First-principles data

rhombohedral Y5C (R-3m, No. 166), +2.4% uniaxial strain along [1-100] / MACE-MPA-0 (machine-learned potential) / E_strained − E_unstrained 4.049 meV per atom / longitudinal stress in uniaxial tension (+) or compression (−) 1.932 GPa
cubic YNaRbCsCl6 (F-43m, No. 216), -0.8% biaxial strain in the (001) plane / DFT (r2SCAN) / E_strained − E_unstrained 0.979 meV per atom / average in-plane stress (σxx + σyy)/2 (tensile > 0) -0.447 GPa
hexagonal Bi2Si3O9 (P6_3/m, No. 176), +2.4% uniaxial strain along [1-100], other dimensions held / PET-OMAD-S (machine-learned potential) / E_strained − E_unstrained 2.976 meV per atom / longitudinal stress in uniaxial tension (+) or compression (−) 2.812 GPa
trigonal ZrNb2SeTe5 (P3m1, No. 156), +2.4% biaxial strain in the (0001) plane, other dimensions held / r2SCAN+D3(BJ) (remark: doubtful) / E_strained − E_unstrained 10.68 meV per atom
cubic MnCsC3N3 (Fm-3m, No. 225), -2.25% uniaxial strain along [111] / PET-OMat-S (machine-learned potential) / E_strained − E_unstrained 0.734 meV per atom / longitudinal stress in uniaxial tension (+) or compression (−) -0.703 GPa
TiMo2Al2 (P4/mbm), -3.6% biaxial strain in the (110) plane, other dimensions held / PET-OMat-S (machine-learned potential) / E_strained − E_unstrained 55.17 meV per atom / average in-plane stress (σxx + σyy)/2 (tensile > 0) -16.88 GPa
rhombohedral C4Si (R3m, No. 160), +2.4% uniaxial strain along [0001] / MEAM (force field) / E_strained − E_unstrained 7.613 meV per atom / longitudinal stress in uniaxial tension (+) or compression (−) 14.73 GPa
monoclinic Sn4HfS8Se2 (C2/m, No. 12), +3% biaxial strain in the (001) plane / r2SCAN+D3(BJ) / E_strained − E_unstrained 9.399 meV per atom / average in-plane stress (σxx + σyy)/2 (tensile > 0) 1.998 GPa
orthorhombic CdMg3F8 (Cmmm, No. 65), +3% biaxial strain in the (100) plane, other dimensions held / DFT (PBEsol) / E_strained − E_unstrained 13.18 meV per atom / average in-plane stress (σxx + σyy)/2 (tensile > 0) 6.175 GPa
orthorhombic Mn2C (Pnnm, No. 58), +1.6% uniaxial strain along [010] / DFT (PBEsol) / E_strained − E_unstrained 1.474 meV per atom / longitudinal stress in uniaxial tension (+) or compression (−) 3.230 GPa
orthorhombic PdZrSi (Pnma, No. 62), +4.5% biaxial strain in the (001) plane, other dimensions held / PET-MAD-S 1.6 (machine-learned potential) / E_strained − E_unstrained 67.54 meV per atom / average in-plane stress (σxx + σyy)/2 (tensile > 0) 13.57 GPa
orthorhombic Nb2CaSrO6 (Pmn2_1, No. 31), +2.25% uniaxial strain along [010], other dimensions held / PET-OMat-S (machine-learned potential) / E_strained − E_unstrained 4.881 meV per atom / longitudinal stress in uniaxial tension (+) or compression (−) 5.167 GPa